Simulation summary

PBEsol run on K2ZnCl2Br2 [I4/mmm, No. 139] finished: calculated bandgap = 2.76 eV
PBEsol run on Ba5Sr3Ca2Zn2 [I4mm], I4mm order with 29% unlike pairs finished: formation energy from the elements = -0.03 eV atom⁻¹
r²SCAN run on Pb4Cd2TeSSe4 [C2, No. 5], -1.6% biaxial strain in the (100) plane finished: strain energy E_s = 3.528 meV atom⁻¹, mean biaxial stress (tension positive) = -1.231 GPa
HSE12 run on PtPdSi2 [P4/mmm] finished: calculated bandgap = 0.00 eV